Within AM05, the (1 0 1) surface of powellite (MoCaO$_{4}$) (14.2-Å-thick slab) is found to have an ionization potential (IP) of 5.85 eV.
PbCaO$_{3}$(1 0 0) (Pnma, orthorhombic) (11.8-Å-thick slab) was studied in MACE-MPA-0 (machine-learned potential), where its surface energy γ equals 0.90 J m⁻².
Al$_{2}$RhTa(1 1 0) (P4/mmm, tetragonal) (4.1-Å-thick slab) was studied in r2SCAN meta-GGA, where its avg. NN distance r$_{NN}$ equals 2.558 Å, its vertical distance between the film's topmost and bottommost nuclei equals 2.172 Å and its separation of the closest pair of atoms equals 2.509 Å.
Within HSE06 hybrid DFT, BeMgSe$_{2}$ (Cm, monoclinic) is found to have a calculated maximum gap around the Fermi energy of 3.695 eV and a calculated gap between the highest occupied and lowest unoccupied levels of 3.695 eV.